DFT results

Formula & Symmetry & Functional & States at the Fermi level [per eV per atom] \\
\hline
BiSn$_6$In$_{12}$ & R$\bar{3}$m, No. 166 & r2SCAN & 0.42 \\
AlPd$_3$ & I4/mcm, No. 140 & r2SCAN & 0.41 \\
Ir$_4$La$_8$Sr & C2/m, No. 12 & r2SCAN & 0.81 \\
InCo$_4$Mn & F$\bar{4}$3m, No. 216 & r2SCAN & 0.88 \\
Ca2Au3ZnGe4 & P-4m2 & r2SCAN & 0.31 \\
Zn$_5$Ag$_6$ & C2/m, No. 12 & r2SCAN & 0.25 \\
CdAg$_2$Cs$_3$Br$_9$ & P$\bar{3}$m1, No. 164 & r²SCAN+rVV10 & 0.22 \\
FeGaAl & I4mm & r2SCAN & 0.033 \\